## cesium sodium mercury fluoride (CsNaHg₂F₈) (P1̄)
r2SCAN results
magnetic moment per atom: 0.0 μB/atom

## Hf2Zr3Fe2 (C2/m)
r2SCAN results
magnetic moment per atom: 0.0 μB/atom

## V-Cr-Fe-Al compound VCrFeAl (F4̄3m)
r2SCAN results
magnetic moment per atom: 0.5 μB/atom

## Y6CoZn5 (Immm)
r2SCAN results
magnetic moment per atom: 0.0 μB/atom

## V₃(PO₄)₄ (C2/c)
r2SCAN+U+rVV10 results
magnetic moment per atom: 0.1 μB/atom

## Sc-Al compound Sc₅Al₃ (P4/mmm)
r2SCAN results
magnetic moment per atom: 0.0 μB/atom

## CrCoAs (Pnma)
r2SCAN results
magnetic moment per atom: 0.3 μB/atom

## Y-Al compound Y₃Al₄ (Immm)
r2SCAN results
magnetic moment per atom: 0.1 μB/atom

## Ta-Mn-Rh compound Ta₅Mn₄Rh (P4/mmm)
r2SCAN results
magnetic moment per atom: 0.1 μB/atom

## La4In3Si (Pmm2)
r2SCAN results
magnetic moment per atom: 0.0 μB/atom

## Sr-In-Sn compound Sr₈In₂Sn (C2/m)
r2SCAN results
magnetic moment per atom: 0.2 μB/atom

## uranium vanadium boride (UVB₄) (Pbam)
r2SCAN results
magnetic moment per atom: 0.0 μB/atom

## Sc-Mg-Ag compound ScMg₄Ag (P4/mmm)
r2SCAN results
magnetic moment per atom: 0.0 μB/atom

## La7MnBr12 (P-1)
r2SCAN+rVV10 results
magnetic moment per atom: 0.0 μB/atom

## tungsten cobalt aluminum carbide (W₉CoAl₃C₃) (P6₃/mmc)
r2SCAN results
magnetic moment per atom: 0.0 μB/atom

## calcium iron ruthenium germanide (CaFeRuGe₂) (I4̄m2)
r2SCAN results
magnetic moment per atom: 0.5 μB/atom

## Ca-Zr-Cu compound CaZrCu₂ (P4/mmm)
r2SCAN results
magnetic moment per atom: 0.0 μB/atom

## Ba-Au compound Ba₃Au₂ (R3̄)
r2SCAN results
magnetic moment per atom: 0.0 μB/atom

## Co₃TeO₈ (P6₃mc)
r2SCAN+U results
magnetic moment per atom: 0.1 μB/atom

## ZnMnSi₂O₆ (C2/c)
r2SCAN+U results
magnetic moment per atom: 0.0 μB/atom

## SrCrIn5 (P4/mmm)
r2SCAN results
magnetic moment per atom: 0.5 μB/atom

## sodium plutonium sulfide (NaPuS₂) (R3̄m)
r2SCAN results
magnetic moment per atom: 1.2 μB/atom

## Y5Ir2Ga (I4/mcm)
r2SCAN results
magnetic moment per atom: 0.1 μB/atom

## TlCu₂O₂(SeO₄)₂ (C2/m)
r2SCAN results
magnetic moment per atom: 0.1 μB/atom